According to r²SCAN, ScZrAu2Ga2 (space group P-6m2) has an average Bader volume of Sc of 11.2 Å³, an average Bader volume of Zr of 15.0 Å³, an average Bader volume of Au of 25.1 Å³ and an average Bader volume of Ga of 16.9 Å³.

At the r²SCAN level, RbK2CoH6 (space group Fm-3m) shows an average Bader volume of Rb of 25.7 Å³, an average Bader volume of K of 21.4 Å³, an average Bader volume of Co of 12.2 Å³ and an average Bader volume of H of 10.4 Å³.